Computed values

* monoclinic ZrO2 [P21/c], Cl on O's site next to Sc on Zr's site, charge -1, spin 1/2, on the O site with 3 Zr at a mean 2.09 Å, about C1 symmetry, nucleus: Zr with 7 O at 2.05 to 2.30 Å, 3.29 Å from the atom with the most spin: r²SCAN on HSE06 geometries (remark: hardly checked against measurements for such a metal; the orbital term is left out, and may be large; the isotropic part lacks core polarization; in a test radical the isotropic part was over 25% off the all-electron value) b(⁹¹Zr) (axial hf coupling, A∥ = a + 2b) -0.81 MHz
* HfO4Zr [Pc], nearest-neighbor F_O–F_O pair, polar orthorhombic phase, Hf and Zr in alternate (001) planes, charge -1, spin 1/2, on the O site with 1 Hf and 2 Zr at a mean 2.11 Å and the O site with 1 Hf and 2 Zr at a mean 2.11 Å, about C1 symmetry, nucleus: Zr with 5 O at 2.17 to 2.80 Å and 2 F at 2.20 to 2.32 Å, with the most spin: PBEsol on HSE06 geometries (remark: hardly checked against measurements for such a metal; this charge is never the stable one; the orbital term is left out, and may be large; the isotropic part lacks core polarization) b(⁹¹Zr) (axial hf coupling, A∥ = a + 2b) -12.9 MHz